Simulation summary

| crystal | symmetry | method | remark | mixing energy relative to TiAuAl and ZrAuAl in the P63/mmc structure [meV per atom] |
|---|---|---|---|---|
| Al2Au2TiZr | C2/m | PET-OMat-S (machine-learned potential) | doubtful: the cell and its end members may not have kept one structure | -4.262 |